formula & system & method & remark & log10 of the bimolecular rate constant in cm³/(molecule·s) at 100 °C (high-pressure limit) & log10 of the bimolecular rate constant in cm³/(molecule·s) at 200 °C (high-pressure limit) & log10 of the bimolecular rate constant in cm³/(molecule·s) at 300 °C (high-pressure limit) & log10 of the bimolecular rate constant in cm³/(molecule·s) at 400 °C (high-pressure limit) \\
\hline
gas-phase conversion of Sn(CH$_3$)$_3$Cl to Sn(CH$_3$)$_2$Cl$_2$ via protonolysis by HCl with release of CH$_4$ & - & transition-state theory with Eckart tunneling on PW6B95-D3(BJ)//ωB97X-D3(BJ) & the same calculation in ωB97M-V missed its lab check on rates & -24.4 & -22.1 & -20.6 & -19.4 \\
gas-phase conversion of Pt(CH$_3$O)$_2$F$_4$ to Pt(CH$_3$O)$_3$F$_3$ via protonolysis by CH$_3$OH with release of HF & - & transition-state theory with Eckart tunneling on PW6B95-D3(BJ)//ωB97X-D3(BJ) & the same calculation in ωB97M-V missed its lab check on rates; strong spin-orbit coupling is left out & -21.6 & -19.9 & -18.8 & -17.9 \\
gas-phase ligand exchange Ti(CH3)2Cp2 + Zn(C2H5)2 → Ti(C2H5)(CH3)Cp2 + Zn(C2H5)(CH3) & - & transition-state theory with Eckart tunneling on PBE0-D3(BJ)//ωB97X-D3(BJ) & not checked against measurements & -30.2 & -27.5 & -25.7 & -24.4 \\
gas-phase protolysis Cu(dmap)2 + HN(CH3)2 → Cu(N(CH3)2)(dmap) + Hdmap & Hdmap: 1-dimethylamino-2-propanol, dmap: 1-dimethylamino-2-propoxide & transition-state theory with Eckart tunneling on ωB97M-V//ωB97X-D3(BJ) & this method missed its lab check on rates & -21.7 & -20.3 & -19.4 & -18.7 \\